DFT results

Calculations on the reaction MoF5(g) + 5/2 chd(g) → Mo(s) + 5/2 C6H6(g) + 5 HF(g) (chd: 1,3-cyclohexadiene) with rev-vdW-DF2 (remark: this method missed its lab check, putting depositions too far uphill) yield a reaction energy (electronic) of 0.15 eV, a free energy of reaction, ΔG_r, at 200 °C and a partial pressure of 1 bar for each gas of -2.32 eV, a free energy of reaction, ΔG_r, at 300 °C and a partial pressure of 1 bar for each gas of -2.80 eV and a free energy of reaction, ΔG_r, at 400 °C and a partial pressure of 1 bar for each gas of -3.29 eV.